First-principles data

Crystal, Case, Functional, Remark, ⁷⁵As isotropic hfcc [MHz], ⁷⁵As anisotropic hyperfine constant b (A∥ = a + 2b) [MHz]
zinc-blende AsGa, "Ga–N defect pair (Ga_As–N_As), charge 0, spin 1, about Cs symmetry, nucleus: As with 4 Ga at 2.45 to 2.47 Å, 4.02 Å from the atom with the most spin, mean of 2 alike, the lower in isotropic coupling's size of 2 such", DD-PBE0 on HSE06 geometries, the ground state is unsure; the isotropic part lacks core polarization, 19.7, 7.54